Calculated properties

freestanding (111)-oriented nonpolar Pbcn Hf0.5Zr0.5O2 thin film with a thickness of 5 cation layers, indexed on a 4.9 × 5.7 × 5.2 Å cell, Hf and Zr in alternate planes, with 1 HF taken up on each face per 48 Å² cell
functional: r2SCAN on r2SCAN+rVV10 geometries
remark: not checked against measurements; the bare film is only metastable; it may have no barrier to the lower form; only metastable
energy change from the bare film (per HF taken up, negative if favorable): -2.512 eV

slab model of the orthorhombic Pca21 HfO2 (100) surface (free-standing, 6 cation layers), polar axis c, with 1 HF taken up on each face per 25 Å² cell
functional: LDA on r2SCAN+rVV10 geometries
remark: not checked against measurements; the bare film is only metastable
energy change from the bare film (per HF taken up, negative if favorable): -2.863 eV

slab model of the orthorhombic Pca21 ZrO2 (001) surface (free-standing, 6 cation layers), polar axis c, with 1 × (O added as a peroxide) on each face per 27 Å² cell, faces named by its polarization as cut
functional: one-shot HSE06 on r2SCAN+rVV10 orbitals and geometries
remark: not checked against measurements; the film left that phase as it relaxed, and what it became depends on the search; rough, as the bare film leaves this phase
energy change from the bare film (per O added as a peroxide, taking up O2, negative if favorable): 0.283 eV